According to HSE06 on r²SCAN geometries, a Zn atom (bonded to 4 O; 3.36 Å from the defect) at interstitial H (charge -1; as a hydroxyl; nearest metals Ga at 2.4 Å, Zn at 2.6 Å, In at 2.6 Å, Ga at 3.0 Å and Ga at 3.1 Å) in low-density amorphous InGaZnO₄ (4.75 g/cm³) (remark: such values missed their lab check; a learned potential made the glass; metals trap two of the electrons, and in HSE06 such forms are almost never as stable as charge +1; includes a lasting rearrangement of the glass) has an electric quadrupole interaction constant C_Q(⁶⁷Zn) of 7.2 MHz.
According to optB88-vdW//rev-vdW-DF2, the reaction Cu(P(CH3)3)(Cp)* + O* → Cu(cyclo[CCHCHCHCH])(P(CH3)3)* + OH* on Cu(111) (remark: this method puts whole depositions too far uphill) has a reaction energy E_rxn, non-interacting separate adsorbates of -0.89 eV.